{"formula": "Cu2 Mo1 Ni1", "sg": "No. 123", "xc": "hybrid DFT (HSE06)", "remark": "doubtful: a missing or small moment may come from starting with too little spin, or none", "enthalpy of formation [eV atom⁻¹]": 0.54}
{"formula": "BaSrSn2Te4", "sg": "P2/m", "xc": "DFT-PBEsol", "CBM effective mass [m_0]": 0.19}
{"formula": "B1 CaO", "case": "-1.6% uniaxial deformation along [110]", "measured": "unstrained CaO (Fm-3m): band gap = 7.0 eV", "xc": "hybrid DFT (HSE06)", "theoretical band gap E_g [eV]": 5.26}
{"formula": "Hf1 S2", "sg": "No. 166", "measured": "Hf1 S2 (P-3m1): band gap = 1.96 eV (indirect)", "xc": "DD-r2SCANH", "theoretical band gap E_g [eV]": 2.06}
{"formula": "CdZn5Se6", "sg": "P3m1", "case": "on the lattice of MgZn5Se6", "xc": "SOGGA", "remark": "doubtful", "mean electronic dielectric constant ε_∞": 7.511, "n_avg (long-wavelength limit, mean over directions)": 2.741}
{"formula": "S4 Se2 V1 Zr2", "sg": "No. 12", "xc": "HSE06+D3(BJ)", "remark": "doubtful: the cell isn't fully relaxed", "largest on-site spin moment [Bohr magnetons]": 1.043}
{"formula": "Ga1 In1 Na2 Se4", "sg": "No. 121", "xc": "TM", "m_h* (harmonic average over directions) [m_0]": 1.160}
{"formula": "Ru4PtNi", "sg": "Cmmm", "xc": "DFT-PBEsol", "B_0 [GPa]": 302}
{"formula": "Ca1 I1 N1 Sr1", "sg": "No. 160", "xc": "PET-MAD-S 1.6 (machine-learned potential)", "B_0 [GPa]": 49}
{"formula": "Au2 La3 Ni2", "sg": "No. 12", "xc": "DFT-PBEsol", "enthalpy of formation [eV atom⁻¹]": -0.58}
{"formula": "Cs3 F1 I2", "sg": "No. 164", "xc": "DFT (r2SCAN)", "theoretical band gap E_g [eV]": 4.32}
{"formula": "As2 Mo1", "sg": "No. 12", "case": "C2 starting geometry", "xc": "PET-OMAD-S (machine-learned potential)", "Θ_D (elastic) [K]": 414.5}
{"formula": "K1 Li2 Sb1", "sg": "No. 166", "xc": "PBEsol+D3", "remark": "doubtful: it includes the strain energy of another functional's geometry", "enthalpy of formation [eV atom⁻¹]": -0.56}
{"formula": "CaIn2Se4", "sg": "Fd-3m", "xc": "DFT-PBEsol", "C44 [GPa]": 20.00, "VRH Poisson's ratio": 0.417}
{"formula": "Cd2ZnSeTe2", "sg": "I-4m2", "xc": "DFT (LDA)", "m_h* (harmonic average over directions) [m_0]": 0.137, "G_Hill [GPa]": 18.73, "polycrystalline Young's modulus (Hill) [GPa]": 50.15, "C11 [GPa]": 82.16, "C12 [GPa]": 29.27}
{"formula": "Ni1 Ru5", "sg": "No. 187", "case": "+3.6% uniaxial deformation along [1-100]", "xc": "hybrid DFT (HSE06)", "theoretical band gap E_g [eV]": 0.00}
{"formula": "V3Nb5", "sg": "P4/mmm", "xc": "OFR2", "DOS within ~0.2 eV of E_F [states/eV per atom]": 1.653}
{"formula": "As1 Ge2 Ti3 Zr3", "sg": "No. 189", "xc": "DFT-PBEsol", "frequency of the lowest Γ-point optical mode (negative values denote imaginary frequencies) [cm-1]": 138.8}
{"formula": "Ag1 Cl6 Fr2 Mo1", "sg": "No. 225", "case": "at the lattice parameters of Fr2MoAgBr6", "xc": "WC", "total magnetic moment per atom [Bohr magnetons per atom]": 0.30}
{"formula": "Rh1 Te1 Y1", "sg": "No. 216", "xc": "TM", "atomic volume [A^3/atom]": 22.4}
{"formula": "Y4HfRu", "sg": "P4/mmm", "xc": "PET-MAD-S 1.6 (machine-learned potential)", "enthalpy of formation [eV atom⁻¹]": -0.09}
{"formula": "F3 Ge1 K1", "sg": "No. 11", "xc": "DFT (r2SCAN)", "remark": "doubtful: two programs disagree under PBEsol", "m_h* (harmonic average over directions) [m_0]": 3.312}
{"formula": "Zr4SeS", "sg": "C2/m", "xc": "DFT (LDA)", "remark": "doubtful: it includes the strain energy of another functional's geometry", "E_mix (ref. Zr2S and Zr2Se, both P63/mmc) [meV atom⁻¹]": 11.23}
{"formula": "As1 P1", "sg": "No. 164", "xc": "r2SCAN+D3(BJ)", "atomic volume [A^3/atom]": 23.0}
{"formula": "Ag1 Hf1 Pd2", "sg": "No. 139", "case": "at the lattice parameters of HfPd2Cu", "xc": "DFT-PBEsol", "DOS within ~0.2 eV of E_F [states/eV per atom]": 0.323, "Fermi velocity averaged over the Fermi surface [10⁵ m/s]": 6.025}
{"formula": "MgScCu2", "sg": "Fm-3m", "case": "+2% biaxial strain in the (111) plane, other dimensions held", "xc": "DFT (r2SCAN)", "mean nearest-neighbor separation [Å]": 2.743, "shortest Cu–X distance (X in the first shell) [Å]": 2.738, "distance from Cu to its farthest first-shell neighbor [Å]": 2.801}
{"formula": "Sn2PbSi5", "sg": "P-42m", "case": "-0.75% uniaxial strain along [001]", "xc": "PET-MAD-S 1.6 (machine-learned potential)", "remark": "without LO-TO splitting", "highest phonon wavenumber at q = 0 (without LO–TO splitting) [cm-1]": 424}
{"formula": "O4 Zn2 Zr1", "sg": "No. 55", "xc": "DFT (r2SCAN)", "enthalpy of formation [eV atom⁻¹]": -2.44}
{"formula": "Si1 Ti1", "sg": "No. 123", "case": "at the lattice parameters of TiAl", "xc": "DFT (r2SCAN)", "remark": "without LO-TO splitting", "highest phonon wavenumber at q = 0 (without LO–TO splitting) [cm-1]": 279}
{"formula": "H6 K2 Ti1", "sg": "No. 189", "xc": "DFT (r2SCAN)", "theoretical smallest valence-to-conduction band gap at the same k-point [eV]": 3.509}
{"formula": "Bi2S2Se", "sg": "Immm", "xc": "PET-OMat-S+D3(BJ) (machine-learned potential)", "remark": "without LO-TO splitting", "highest phonon wavenumber at q = 0 (without LO–TO splitting) [cm-1]": 219}
{"formula": "Ir1 Nb1 Pb1", "sg": "No. 216", "xc": "hybrid DFT (HSE06)", "theoretical smallest valence-to-conduction band gap at the same k-point [eV]": 1.908}